DFT results

monoclinic Th3Pd2Ge4 (C2/m, monoclinic) | r2SCAN meta-GGA | ΔE_f: -0.92 eV atom⁻¹
hexagonal TaNb2SnC2 (P-6m2, hexagonal), nonmagnetic calculation | r2SCAN meta-GGA | ΔE_f: -0.48 eV atom⁻¹